DFT results

Calculations on an O atom (bonded to 2 In and 2 Zn at 2.10 to 2.37 Å) in a-InGaZnO₄ at a low density of 4.75 g/cm³ (no defects, quench #2) with r2SCAN (remark: such values missed their lab check; a learned potential made the glass) yield a ¹⁷O quadrupolar coupling constant C_Q of -2.05 MHz and an electric field gradient asymmetry parameter of 0.43.